Simulation summary

When Al5La4Br2 (Cmmm) (r2SCAN structure, axes c < a < b) is calculated with LAK + Boltzmann transport with a constant mean free path (remark: the same calculation in r2SCAN missed its lab check; so anisotropic that a polycrystal's value can lie far from the mean), the apparent Hall density at T = 295 K based on the magnitude of the average R_H is 0.587 ×10²² cm⁻³ and the Hall mobility at 295 K divided by the mean free path in nm is 2.04 cm2/V·s.

When Mg2BaGe2 (I4/mmm) (r2SCAN structure) is calculated with r2SCAN+SOC + Boltzmann transport with a constant mean free path (remark: the same calculation in r2SCAN missed its lab check; the mean Hall coefficient's sign depends on the scattering that is assumed), the apparent Hall density at T = 295 K based on the magnitude of the average R_H is 7.89 ×10²² cm⁻³ and the Hall mobility at 295 K divided by the mean free path in nm is 0.125 cm2/V·s.

When Ni3Lu2Si5 (Ibam) (r2SCAN structure, axes c < a < b) is calculated with LAK + Boltzmann transport with a constant mean free path (remark: the same calculation in r2SCAN missed its lab check), the apparent Hall density at T = 295 K based on the magnitude of the average R_H is 0.732 ×10²² cm⁻³ and the Hall mobility at 295 K divided by the mean free path in nm is 3.69 cm2/V·s.

We ran PBEsol + Boltzmann transport with a constant mean free path on AlNiHf (P-62m) (r2SCAN structure) (remark: the same calculation in r2SCAN missed its lab check; so anisotropic that a polycrystal's value can lie far from the mean) and found that its apparent Hall density at T = 295 K based on the magnitude of the average R_H is 0.210 ×10²² cm⁻³.

When Mg3In (R-3m) (r2SCAN structure) is calculated with LAK + Boltzmann transport with a constant mean free path (remark: the same calculation in r2SCAN missed its lab check), the apparent Hall density at T = 295 K based on the magnitude of the average R_H is 12.3 ×10²² cm⁻³ and the Hall mobility at 295 K divided by the mean free path in nm is 0.407 cm2/V·s.

When Bi5Cu4S10 (C2/m) (r2SCAN structure, axes b < c < a) is calculated with r2SCAN + Boltzmann transport with a constant mean free path (remark: this method missed its lab check; so anisotropic that a polycrystal's value can lie far from the mean), the apparent Hall density at T = 295 K based on the magnitude of the average R_H is 0.407 ×10²² cm⁻³ and the Hall mobility at 295 K divided by the mean free path in nm is 2.39 cm2/V·s.

When InPtCa (Pnma) (r2SCAN structure, axes b < a < c) is calculated with LAK + Boltzmann transport with a constant mean free path (remark: the same calculation in r2SCAN missed its lab check; so anisotropic that a polycrystal's value can lie far from the mean), the apparent Hall density at T = 295 K based on the magnitude of the average R_H is 7.77 ×10²² cm⁻³ and the Hall mobility at 295 K divided by the mean free path in nm is 0.475 cm2/V·s.

When L12 ScPt3 (Pm-3m) (r2SCAN structure) is calculated with r2SCAN+SOC + Boltzmann transport with a constant mean free path (remark: the same calculation in r2SCAN missed its lab check), the apparent Hall density at T = 295 K based on the magnitude of the average R_H is 2.56 ×10²² cm⁻³ and the Hall mobility at 295 K divided by the mean free path in nm is 2.27 cm2/V·s.